Task: estimate the r²SCAN+rVV10 result for a freestanding Hf<sub>0.5</sub>Zr<sub>0.5</sub>O<sub>2</sub> membrane with (001) faces and 6 cation layers, derived from the polar oIII polymorph (Pca2_1) (c as the polar axis, Hf and Zr alternating plane by plane, 26 Å² slab cell with 1 × (F replacing O on its negative face plus F⁻ added on its positive face)) (remark: not checked against measurements).
Answer: polar displacement in the film's middle as a share of the bulk's (along the bulk's direction) 110 %, polar displacement of the cations relative to the anions in the film's middle (in-plane magnitude) 0.008 Å and polar displacement of the cations relative to the anions in the film's middle (toward the positive face) 0.317 Å

Task: estimate the r²SCAN+rVV10 result for a freestanding ZrO<sub>2</sub> membrane with (111) faces and 4 cation layers, derived from the polar oIII polymorph (Pca2_1) (c-axis polarization, 1×2 surface periodicity, positive face gaining and negative face losing 1 O²⁻ per 92 Å²) (remark: not checked against measurements).
Answer: polar displacement in the film's middle as a share of the bulk's (along the bulk's direction) 100 %, polar displacement of the cations relative to the anions in the film's middle (in-plane magnitude) 0.225 Å and polar displacement of the cations relative to the anions in the film's middle (toward the positive face) 0.180 Å

Task: estimate the r²SCAN+rVV10 result for a freestanding HfO<sub>2</sub> membrane with (010) faces and 7 cation layers, derived from the polar oIII polymorph (Pca2_1) (uncapped clean surfaces, c-axis polar) (remark: not checked against measurements).
Answer: polar displacement in the film's middle as a share of the bulk's (along the bulk's direction) 108 %, polar displacement of the cations relative to the anions in the film's middle (in-plane magnitude) 0.309 Å and polar displacement of the cations relative to the anions in the film's middle (out-of-plane magnitude) 0.002 Å